{"compound": "Co3Ni2Cu2", "space_group": "R3m", "method": "PET-OMat-S (machine-learned potential)", "elastic stiffness constant C44 [GPa]": 64.20, "Poisson's ratio νH in the Hill approximation": 0.305, "longitudinal acoustic velocity (polycrystalline average) [km/s]": 5.592, "polycrystalline shear wave velocity [km/s]": 2.960, "θD from the mean sound velocity [K]": 441.8}
{"compound": "trigonal AlGa7TeSe7", "space_group": "P3m1, No. 156", "method": "BEEF-vdW", "me* [m_e]": 0.16}
{"compound": "cubic CoTaSi", "space_group": "F-43m, No. 216", "system": "fixed WCoSi cell", "method": "WC", "largest single-site spin moment (m_max) [Bohr magnetons]": 0.000}
{"compound": "trigonal Ti3Si5C8", "space_group": "P3m1, No. 156", "method": "HSE06", "remark": "doubtful: it includes the strain energy of another functional's geometry", "formation energy [eV per atom]": -0.20}
{"compound": "rhombohedral Ga2Cu3Pt2", "space_group": "R3m, No. 160", "system": "uniaxially strained by +3% along [0001]", "method": "PBEsol", "DOS within ~0.2 eV of EF [states/eV per atom]": 0.411, "E_strain [meV atom⁻¹]": 7.449, "uniaxial normal stress (compression negative) [GPa]": 5.710}
{"compound": "orthorhombic Ni7PtCuMn3", "space_group": "Pmmm, No. 47", "method": "HSE06", "remark": "doubtful", "cell volume per atom [Å3/atom]": 12.2}
{"compound": "MgCdSe2", "space_group": "P-4m2", "method": "HSE06", "computed bandgap [eV]": 2.38}
{"compound": "rhombohedral V2HfC2", "space_group": "R-3m, No. 166", "system": "uniaxially strained by -1.5% along [11-20]", "method": "r2SCAN", "DOS within ~0.2 eV of EF [states/eV per atom]": 0.356, "E_strain [meV atom⁻¹]": 3.284, "uniaxial normal stress (compression negative) [GPa]": -6.141}
{"compound": "rhombohedral SbInF6", "space_group": "R-3, No. 148", "system": "-2.25% biaxial strain in (0001), no Poisson relaxation", "method": "r2SCAN", "me* [m_e]": 0.62}
{"compound": "monoclinic HgCu2GeSe3Te", "space_group": "Cm, No. 8", "method": "r2SCAN", "length of lattice vector a [angstrom]": 8.357, "lattice parameter b [angstrom]": 8.326, "c-axis length [angstrom]": 6.983, "theoretical density [g/cm³]": 6.465, "average distance from each atom to its closest neighbor [angstrom]": 2.467}
{"compound": "orthorhombic SiO2", "space_group": "P2_12_12_1, No. 19", "system": "(010) biaxial strain, ε = -1%", "method": "r2SCAN", "length of lattice vector a [angstrom]": 6.860, "lattice parameter b [angstrom]": 6.983, "c-axis length [angstrom]": 7.050, "theoretical density [g/cm³]": 2.363, "average distance from each atom to its closest neighbor [angstrom]": 1.612, "min. Si–1NN distance [angstrom]": 1.612, "observed": "unstrained SiO2 (hexagonal): density 2650 kg/m³ (298 K)"}
{"compound": "monoclinic TiIn2Se3", "space_group": "P2_1/m, No. 11", "method": "rev-vdW-DF2", "formation energy [eV per atom]": -0.72}
{"compound": "monoclinic ZrSrSbAsO8", "space_group": "Cm, No. 8", "method": "r2SCAN", "me* [m_e]": 0.64}
{"compound": "trigonal MoNbSiC3", "space_group": "P3m1, No. 156", "system": "P3m1 site ordering, fraction of unlike pairs = 43%", "method": "r2SCAN", "length of lattice vector a [angstrom]": 3.220, "c-axis length [angstrom]": 16.65, "theoretical density [g/cm³]": 5.619, "average distance from each atom to its closest neighbor [angstrom]": 1.964}
{"compound": "SrCuTeO6", "space_group": "P312", "method": "HSE06", "computed bandgap [eV]": 0.00}
{"compound": "orthorhombic Cu6Rh", "space_group": "Fmmm, No. 69", "method": "r2SCAN", "DOS within ~0.2 eV of EF [states/eV per atom]": 0.502}
{"compound": "tetragonal MgPt3", "space_group": "I4/mmm, No. 139", "method": "LDA", "DOS within ~0.2 eV of EF [states/eV per atom]": 1.114, "average Fermi velocity [10⁵ m/s]": 2.506}
{"compound": "CaPdCl6", "space_group": "R-3m", "method": "HLE17", "remark": "doubtful", "me* [m_e]": 0.37}
{"compound": "trigonal Sc4AgLi3Se8", "space_group": "P-3m1, No. 164", "system": "fixed Li3AgLu4Se8 cell", "method": "PET-OMAD-S (machine-learned potential)", "bulk modulus B0 [GPa]": 38}
{"compound": "orthorhombic Ag2Cs4AsP", "space_group": "Amm2, No. 38", "method": "PBEsol", "reciprocal of the direction-averaged inverse hole effective mass [m_e]": 0.928}
{"compound": "Sc2CuInO5", "space_group": "P3m1", "system": "at 6 GPa", "method": "BLYP", "computed bandgap [eV]": 0.00}
{"compound": "MnAu6Zn", "space_group": "C2/m", "method": "WC", "total magnetic moment per atom [Bohr magnetons per atom]": 0.52}
{"compound": "rhombohedral CBrN", "space_group": "R3m, No. 160", "method": "HSE06+D3", "cell volume per atom [Å3/atom]": 23.9}
{"compound": "hexagonal AlCo3MoNb3", "space_group": "P-6m2, No. 187", "method": "HSE06", "remark": "doubtful: it includes the strain energy of another functional's geometry", "formation energy [eV per atom]": 0.45}
{"compound": "Zn3Al2S5Se", "space_group": "R3", "system": "+2% biaxial strain in the (0001) plane", "method": "HSE06", "threshold energy for strong absorption (10 per micrometer) [eV]": 4.518, "reflectivity R(λ = 589 nm) [%]": 15.04, "RI at 589 nm": 2.267, "extinction coefficient at 589 nm": 0.000, "RI at 193 nm": 2.910, "extinction coefficient at 193 nm": 1.511}
{"compound": "Hg2SnGeSb3P", "space_group": "P1", "system": "at 4 GPa", "method": "PBEsol", "DOS within ~0.2 eV of EF [states/eV per atom]": 0.042}
{"compound": "monoclinic Zr2Hf3N4", "space_group": "C2/m, No. 12", "system": "(001) biaxial strain, ε = +1.2%", "method": "MACE-MPA-0 (machine-learned potential)", "E_strain [meV atom⁻¹]": 4.742, "mean biaxial stress (tension positive) [GPa]": 4.723}
{"compound": "tetragonal AgPS2", "space_group": "P4mm, No. 99", "method": "r2SCAN", "formation energy [eV per atom]": -0.06}
{"compound": "monoclinic B2Al3AsSb4", "space_group": "Cm, No. 8", "method": "PET-OMat-S+D3(BJ) (machine-learned potential)", "minimum optical phonon frequency ω_min at the Γ point (imaginary modes negative) [1/cm]": 46.01}
{"compound": "Al2GaSb2As", "space_group": "I4mm", "method": "HSE06", "remark": "doubtful: it includes the strain energy of another functional's geometry", "formation energy [eV per atom]": -0.02}
{"compound": "triclinic PtCrF6", "space_group": "P-1, No. 2", "method": "SevenNet-0 (machine-learned potential)", "remark": "doubtful", "θD from the mean sound velocity [K]": 270.5}
{"compound": "LiLaPt2Al2", "space_group": "P-3m1", "method": "r2SCAN", "DOS within ~0.2 eV of EF [states/eV per atom]": 0.609}